Simulation summary

At the optB88-vdW//r²SCAN+rVV10 level, WCl5 adsorbed on a full inhibitor layer of acetylacetone (enol) (bound by Hacac → C5H7O2* + ½ H2; 3.4 per nm²), less one molecule per cell, on bare TiN(100) surface (slab cell with a surface area of 1.78 nm²) (remark: not checked against measurements) shows an E_ads of the molecule (negative = bound) of -2.57 eV. At the optB88-vdW//r²SCAN+rVV10 level, MoOF4 adsorbed on a full inhibitor layer of bis(dimethylamino)dimethylsilane (bound by SiMe2(NMe2)2 → SiC4H12N* + C2H6N*; 1.3 per nm²) on bare (110) face of tungsten (slab cell with a surface area of 1.48 nm²) (remark: not checked against measurements) shows an E_ads of the molecule (negative = bound) of -1.46 eV.